DFT results

Crystal; Symmetry; Method; Magnetization M [μ_B/atom]
Pb(SeO₃)₂; #14; r2SCAN+rVV10; 0.00